DFT results

We ran r2SCAN on SrAlO3 in Pm-3m and found that its DOS near EF (about ±0.4 eV) is 0.722 states/eV per atom and its highest phonon frequency at q = 0 for the cell used in the calculation is 715.6 cm-1.
When Ba3Y in Cmmm is calculated with r2SCAN+SOC, the V/N is 52.7 Å3/atom.